{"formula": "half-Heusler BiPdY", "xc": "DFT-r2SCAN", "shear modulus [GPa]": 42, "Young's modulus [GPa]": 109}
{"formula": "Bi4Te3Se3", "sg": "Cm", "xc": "r2SCAN+rVV10", "shear modulus [GPa]": 19, "Young's modulus [GPa]": 47}